First-principles data

Crystal  Symmetry  Method  Absorption of a small sphere in water (400 to 700 nm) [μm²/μm³]  Absorption of a small sphere in water (700 to 1350 nm) [μm²/μm³]
KTl  P63/mmc  DFT-r2SCAN  33  4.4
HfZr2IrAu2In3  Amm2  DFT-r2SCAN  14  5.1
BiHfTe  R-3m  r²SCAN+rVV10  22  5.3
Rh5AuGa4  P4/mmm  DFT-r2SCAN  16  5.9